First-principles data

crystal, symmetry, functional, result
ZnBaGeSe4, Ama2, DFT (r2SCAN), hydrostatic charge constant (dh) 0.1 pC/N; lowest eigenvalue of the piezoelectric strain tensor d_3jk (field along polar axis 3) -3.8 pC/N; maximum shear piezoelectric coefficient 8.5 pC/N; highest piezoelectric coupling k² for thickness-shear vibration 1.2 %
Cd5OS4, I-4m2, r²SCAN+rVV10, hydrostatic charge constant (dh) 0.0 pC/N; maximum shear piezoelectric coefficient 22.9 pC/N; highest piezoelectric coupling k² for thickness-shear vibration 11.61 %
SiTe, Cmc21, r²SCAN+rVV10, hydrostatic charge constant (dh) 9.1 pC/N; lowest eigenvalue of the piezoelectric strain tensor d_3jk (field along polar axis 3) -2.0 pC/N; maximum shear piezoelectric coefficient 21.8 pC/N; highest piezoelectric coupling k² for thickness-shear vibration 3.5 %
cubic ZnS, -, DFT (r2SCAN), hydrostatic charge constant (dh) 0.0 pC/N; maximum shear piezoelectric coefficient 2.5 pC/N; highest piezoelectric coupling k² for thickness-shear vibration 0.4 %; clamped-film sensing figure of merit 1.68 GV/m
ZnNa2GeO4, Pc, DFT (r2SCAN), hydrostatic charge constant (dh) 3.9 pC/N; maximum shear piezoelectric coefficient 26.0 pC/N; highest piezoelectric coupling k² for thickness-shear vibration 22.8 %
YLaO3, R3c, DFT (r2SCAN), hydrostatic charge constant (dh) 8.1 pC/N; lowest eigenvalue of the piezoelectric strain tensor d_3jk (field along polar axis 3) -0.9 pC/N; maximum shear piezoelectric coefficient 8.4 pC/N; highest piezoelectric coupling k² for thickness-shear vibration 2.2 %
Al2SeS2, I41md, r²SCAN+rVV10, hydrostatic charge constant (dh) 1.7 pC/N; lowest eigenvalue of the piezoelectric strain tensor d_3jk (field along polar axis 3) -2.2 pC/N; maximum shear piezoelectric coefficient 5.1 pC/N; highest piezoelectric coupling k² for thickness-shear vibration 1.2 %
BiLuSrBaO6, Pc, DFT (r2SCAN), hydrostatic charge constant (dh) 0.5 pC/N; maximum shear piezoelectric coefficient 4.2 pC/N; highest piezoelectric coupling k² for thickness-shear vibration 0.6 %; clamped-film sensing figure of merit 2.2 GV/m
MgCdTe2, P-4m2, r²SCAN+rVV10, hydrostatic charge constant (dh) 0.0 pC/N; maximum shear piezoelectric coefficient 7.1 pC/N; highest piezoelectric coupling k² for thickness-shear vibration 1.1 %
Cd3Se2S, Cc, DFT (r2SCAN), hydrostatic charge constant (dh) 0.1 pC/N; maximum shear piezoelectric coefficient 8.99 pC/N; highest piezoelectric coupling k² for thickness-shear vibration 2.1 %
GaMg2SbO6, R3, DFT (r2SCAN), hydrostatic charge constant (dh) 0.95 pC/N; lowest eigenvalue of the piezoelectric strain tensor d_3jk (field along polar axis 3) -0.4 pC/N; maximum shear piezoelectric coefficient 6.2 pC/N; highest piezoelectric coupling k² for thickness-shear vibration 3.2 %